DFT results

- Ag8CuSb3 (P3m1): r²SCAN density ρ 9.025 g/cc, average nearest-neighbour interatomic distance 2.849 angstrom, unit cell dimension a 3.101 angstrom, c 28.54 angstrom, avg. 1NN shell distance (Sb site) 3.087 angstrom